First-principles data

A C atom (in C16H41HfN4; bonded to 2 H, N and C; C-N 1.48 Å, C-C 1.52 Å; one of 3 alike) of reacted Hf(NEt2)4 (turned into C16H41HfN4 (with H from the slab, on O)) on hydroxylated monoclinic HfO2(-111) surface (2.3 terminal OH/nm², 2.3 bridging OH/nm²) (0.57 nm⁻² coverage) was studied in r2SCAN ΔSCF on r2SCAN+rVV10 geometries (remark: not checked against measurements; other products may be lower), where its core-level C 1s binding-energy shift (relative to C bonded to 2 H, N and C in gaseous Hf(NEt2)4, a mean over 8 such atoms) equals -0.07 eV, its initial-state part of the C 1s shift (relative to C bonded to 2 H, N and C in gaseous Hf(NEt2)4, a mean over 8 such atoms) equals 0.86 eV and its final-state (screening) part of the C 1s shift (relative to C bonded to 2 H, N and C in gaseous Hf(NEt2)4, a mean over 8 such atoms) equals -0.93 eV.
Within RPBE ΔSCF on r2SCAN+rVV10 geometries, a C atom (bonded to 3 H, and to Ir of the surface) of intact adsorbed CH3 on Ir(111), with a quarter layer of O in fcc hollows (2×2) (coverage 0.98 per nm²) (remark: not checked against measurements) is found to have a shift in C 1s core ionisation energy (binding energy plus adsorbate-free surface work function) relative to carbon attached to 4 H in CH4 gas of -2.87 eV.
Within RPBE ΔSCF on r2SCAN+rVV10 geometries, a C atom (in C8H21N2Si; bonded to N and 3 C; one of 2 alike) of reacted SiH2(NHtBu)2 (split into C8H21N2Si (on O) and H (on Mo)) on Mo(110), with half a layer of O in threefold hollows (2×1) (coverage 0.55 per nm²) (remark: not checked against measurements; other products may be lower) is found to have a core-level C 1s binding-energy shift (relative to C bonded to N and 3 C in gaseous SiH2(NHtBu)2, after adding the adsorbate-free surface's work function) of -0.03 eV.
A C atom (bonded to H and 2 C, and to 3 W of the surface) of intact adsorbed tricarbonyl(1,3-cyclohexadiene)ruthenium on bare W(110) (coverage 0.88 per nm²) was studied in r2SCAN ΔSCF on r2SCAN+rVV10 geometries (remark: not checked against measurements; partly dissociated, with a bond stretched by over 18%), where its core-level C 1s binding-energy shift (relative to C bonded to H, 2 C and Ru in gaseous Ru(chd)(CO)3, 1.43, 1.51 and 2.22 Å from its heavy neighbours, after adding the adsorbate-free surface's work function) equals -0.35 eV, its initial-state part of the C 1s shift (relative to C bonded to H, 2 C and Ru in gaseous Ru(chd)(CO)3, 1.43, 1.51 and 2.22 Å from its heavy neighbours, after adding the adsorbate-free surface's work function) equals 2.08 eV and its final-state (screening) part of the C 1s shift (relative to C bonded to H, 2 C and Ru in gaseous Ru(chd)(CO)3, 1.43, 1.51 and 2.22 Å from its heavy neighbours, after adding the adsorbate-free surface's work function) equals -2.43 eV.
A C atom (in a molecule with no bond to the surface; bonded to 3 H and C; one of 6 alike) of intact adsorbed W(NtBu)2(NMe2)2 on NH2/NH-terminated β-Si3N4(0001) with 6.0 NH2 nm⁻² and 6.0 NH nm⁻² (0.67 nm⁻² coverage) was studied in r2SCAN ΔSCF on r2SCAN+rVV10 geometries (remark: not checked against measurements), where its core-level C 1s binding-energy shift (relative to C bonded to 3 H and C in gaseous W(NtBu)2(NMe2)2) equals -0.77 eV, its initial-state part of the C 1s shift (relative to C bonded to 3 H and C in gaseous W(NtBu)2(NMe2)2) equals -0.09 eV and its final-state (screening) part of the C 1s shift (relative to C bonded to 3 H and C in gaseous W(NtBu)2(NMe2)2) equals -0.68 eV.
Within PBEsol ΔSCF on r2SCAN+rVV10 geometries, a C atom (bonded to H and 2 C, and to Zr of the surface) of intact adsorbed MgCp2 on hydroxylated monoclinic ZrO2(-111), with 4.5 bridging OH per nm² (coverage 0.75 per nm²) (remark: not checked against measurements; partly dissociated, with a bond stretched by over 18%; a bond of the surface opens) is found to have a C 1s binding energy minus that of C bonded to H, 2 C and Mg in gaseous MgCp2 of -1.94 eV.
A C atom (in a molecule with no bond to the surface; bonded to H and 2 C) of intact adsorbed 2,2,6,6-tetramethyl-3,5-heptanedione (enol) on (101) surface of α-cristobalite SiO2 bearing 2.4 trimethylsiloxy and 2.4 OH groups per square nanometer (0.61 nm⁻² coverage) was studied in PBEsol ΔSCF on r2SCAN+rVV10 geometries (remark: not checked against measurements; one of several forms of this termination), where its core-level C 1s binding-energy shift (relative to C bonded to H and 2 C in gaseous Hthd) equals -0.10 eV.
A C atom (in C2H5Al; bonded to 3 H and Al) of the adsorbed product of the step O-AlMe2* + O → O-AlMe(CH2)* + OH (earlier: AlMe3 monomer binds at O-H and loses Me as CH4) on hydroxylated alpha-phase Al2O3 (0001) with 15.3 × 10¹⁴ bridging OH groups per cm² (0.73 nm⁻² coverage) was studied in HSE06 ΔSCF on r2SCAN+rVV10 geometries (remark: not checked against measurements; the product may have lower forms), where its C 1s BE shift from the vapor-phase AlMe3 value for C with bonds to 3 H and Al equals -1.87 eV.
Within RPBE ΔSCF on r2SCAN+rVV10 geometries, a C atom (bonded to H, 2 C and Hf; one of 5 alike) of intact adsorbed HfCp(NMe2)3 on bare Cu(100) (coverage 0.99 per nm²) (remark: not checked against measurements; the hole is probably overscreened in this small cell; a charge-transfer final state, so the main line may lie higher) is found to have a core-level C 1s binding-energy shift (relative to C bonded to H, 2 C and Hf in gaseous HfCp(NMe2)3, after adding the adsorbate-free surface's work function) of -0.06 eV.
A C atom (bonded to H, 2 C and Hf; C-C 1.40 to 1.43 Å, C-Hf 2.50 Å; one of 3 alike) of intact adsorbed Hf(MeCp)2Me(OMe) on bare Ru(0001) slab (0.63 nm⁻² coverage) was studied in RPBE ΔSCF on r2SCAN+rVV10 geometries (remark: not checked against measurements; partly dissociated, with a bond stretched by over 18%; at best metastable, as a reacted form is lower), where its core-level C 1s binding-energy shift (relative to C bonded to H, 2 C and Hf in gaseous Hf(MeCp)2Me(OMe), a weighted mean over 8 such atoms, after adding the adsorbate-free surface's work function) equals -0.41 eV.
Within HSE06 ΔSCF on r2SCAN+rVV10 geometries, a C atom (bonded to O and Co, and to N of the surface) of intact adsorbed CoCp(CO)2 on pristine GaN (10-10) facet (1.01 nm⁻² coverage) (remark: not checked against measurements; less sure, as electrons probably drifted into a level that the hole pulls down) is found to have a core-level C 1s binding-energy shift (relative to C bonded to O and Co in gaseous CoCp(CO)2) of -1.08 eV.
A C atom (in C8H25HfN4; bonded to 3 H and N; C-N 1.46 Å; one of 2 alike) of reacted Hf(NMe2)4 (turned into C8H25HfN4 (with H from the slab, on O)) on Si0.5Ge0.5(100) with Si–OH and Ge–H on every dimer, alternating sides along the dimer row (0.82 nm⁻² coverage) was studied in r2SCAN ΔSCF on r2SCAN+rVV10 geometries (remark: not checked against measurements; one random arrangement of the alloy; other products may be lower), where its core-level shift of C 1s, referenced to C bonded to 3 H and N in isolated Hf(NMe2)4, mean of 8 such atoms equals -1.33 eV, its initial-state effect on the C 1s CLBE shift, referenced to C bonded to 3 H and N in Hf(NMe2)4 vapor, mean over 8 such atoms equals -0.19 eV and its relaxation part of the C 1s core-level binding-energy shift relative to C with 3 H and N neighbors in isolated gas-phase tetrakis(dimethylamino)hafnium, averaged over 8 such atoms equals -1.14 eV.
Within PBEsol ΔSCF on r2SCAN+rVV10 geometries, a C atom (in C2H3O2, which has no bond to the surface; bonded to 3 H and C) of reacted acetic acid (split into C2H3O2 (with no bond to the surface) and H (on N)) on AlN(10-10) surface with every topmost Al capped by one NH2 and every topmost N by one H (1.08 nm⁻² coverage) (remark: not checked against measurements; other products may be lower) is found to have a C 1s core-level shift (CLS) from the line of C with bonds to 3 H and to C in gas-phase AcOH of -2.46 eV.
Within PBEsol ΔSCF on r2SCAN+rVV10 geometries, a C atom (bonded to 3 H and Si; one of 3 alike) of intact adsorbed SiMe3Cl on unfunctionalized (0001) face of hexagonal La2O3 (0.83 nm⁻² coverage) (remark: not checked against measurements; at best metastable, as a reacted form is lower; a little less sure, as it converged slowly) is found to have a C 1s binding energy shift relative to C bonded to 3 H and one Si in gas-phase SiMe3Cl of -0.88 eV.
A C atom (bonded to H and 2 C; one of 3 alike) of intact adsorbed pyridine on fluorine-terminated anatase TiO2(101) with 5.2 terminal and 5.2 bridging F atoms per square nanometre (0.86 nm⁻² coverage) was studied in PBEsol ΔSCF on r2SCAN+rVV10 geometries (remark: not checked against measurements), where its ΔBE(C 1s) relative to C bonded to H and 2 C in gas-phase pyridine, 3-atom average equals 0.60 eV.
Within HSE06 ΔSCF on r2SCAN+rVV10 geometries, a C atom (bonded to O and 2 C, and to Ge of the surface) of intact adsorbed acetone on p(2×2) asymmetric-dimer reconstruction of clean Ge(100) (0.78 nm⁻² coverage) (remark: not checked against measurements) is found to have a core-level C 1s binding-energy shift (relative to C bonded to O and 2 C in gaseous acetone) of -3.91 eV.